Computed values

At the r2SCAN+rVV10 level, a free-standing (110) film of 7 cation layers cut from monoclinic (P21/c) HfO2 (bare) (remark: not checked against measurements) shows a mean cation Bader charge in cation layer 1 (counted from the face with the higher vacuum level) of 2.57 e, a mean cation Bader charge in cation layer 2 (counted from the face with the higher vacuum level) of 2.64 e, a mean cation Bader charge in cation layer 3 (counted from the face with the higher vacuum level) of 2.66 e, a mean cation Bader charge in cation layer 4 (counted from the face with the higher vacuum level) of 2.65 e, a mean cation Bader charge in cation layer 5 (counted from the face with the higher vacuum level) of 2.65 e and a mean cation Bader charge in cation layer 6 (counted from the face with the higher vacuum level) of 2.64 e. According to r2SCAN+rVV10, an isolated slab with 5 metal-atom layers built from bulk ferroelectric Pca21 ZrO2 in the (111) orientation (polar axis c, with 1 H2O taken up on each face and 1 × (H⁺ taken off on the positive face and H⁺ added on the negative face) per 46 Å² cell) (remark: not checked against measurements) has a mean cation Bader charge in cation layer 1 (counted from the polarization's positive face) of 2.66 e, a mean cation Bader charge in cation layer 2 (counted from the polarization's positive face) of 2.68 e, a mean cation Bader charge in cation layer 3 (counted from the polarization's positive face) of 2.68 e, a mean cation Bader charge in cation layer 4 (counted from the polarization's positive face) of 2.68 e and a mean cation Bader charge in cation layer 5 (counted from the polarization's positive face) of 2.67 e. At the r2SCAN+rVV10 level, a substrate-free Hf0.5Zr0.5O2 film 4 cation layers thick, cut parallel to the (001) plane of the monoclinic P21/c crystal (Hf and Zr in alternate planes, with 2 × (O replaced by 2 F) on each face per 27 Å² cell) (remark: not checked against measurements) shows a mean cation Bader charge in cation layer 1 (counted from the face with the higher vacuum level) of 2.76 e, a mean cation Bader charge in cation layer 2 (counted from the face with the higher vacuum level) of 2.66 e, a mean cation Bader charge in cation layer 3 (counted from the face with the higher vacuum level) of 2.66 e and a mean cation Bader charge in cation layer 4 (counted from the face with the higher vacuum level) of 2.76 e.